{"formula": "non-crystalline Si3N4 with 4.3 surface NH2 and 4.3 surface NH per square nanometer", "case": "reaction NMe3 → C3H9N* (in which the surface's N-Si bond parts; NMe3 = trimethylamine), 1.16 nm² slab cell, gas phase at 10 Pa", "xc": "transition-state theory on rev-vdW-DF2//r2SCAN+rVV10", "remark": "this method missed its lab check on sticking probabilities; its edge-sharing tetrahedra may be unusually reactive; one patch of a glass that a learned potential made; other bonds change too; the slab has a lower form", "log10 of the reverse rate constant in s⁻¹ (250 °C)": 2.2}
{"formula": "model native oxide of Cu: Cu2O(100), bridging OH coverage 5.6 per nm²", "case": "reaction O-H* + MoOF4 → O-MoF4(OH)*, 1.43 nm² slab cell, gas phase at 10 Pa", "xc": "transition-state theory on optB88-vdW//r2SCAN+rVV10", "remark": "r2SCAN+rVV10 missed its lab check on sticking probabilities; an electron probably moves on adsorption; the product can fall back, so it assumes a further step that takes 1 s; with estimated vibrations", "log10 of the net rate per site in s⁻¹, ignoring competing reactions (150 °C)": -2.2, "log10 of the net rate per site in s⁻¹, ignoring competing reactions (250 °C)": -1.8, "log10 of the net rate per site in s⁻¹, ignoring competing reactions (350 °C)": -2.9, "log10 of the net rate per site in s⁻¹, ignoring competing reactions (450 °C)": -4.3}
{"formula": "CH3CH2CH2CH3 on Co(0001)", "xc": "RPBE//rev-vdW-DF2", "remark": "the same calculation in rev-vdW-DF2 missed its lab check", "adsorption energy (negative if bound) [eV]": 0.31, "formation energy (against CH4(g) and H2(g)) [eV]": 2.69}
{"formula": "amorphous SiO2 surface with an OH density of 4.1 nm⁻²", "case": "MoOCl4 adsorbed on a full inhibitor layer of bis(dimethylamino)dimethylsilane (bound by SiMe2(NMe2)2 + H* → SiC4H12N* + C2H7N; 2.1 per nm²), 1.45 nm² slab cell, gas phase at 10 Pa", "xc": "transition-state theory on r2SCAN+rVV10", "remark": "not checked against measurements; one patch of a glass that a learned potential made; the adsorbed precursor is ionized, so this holds only at about one per cell; the slab has a lower form; with estimated vibrations", "log10 of the equilibrium fractional coverage by the intact molecule, ignoring reactions (400 °C)": -7.1}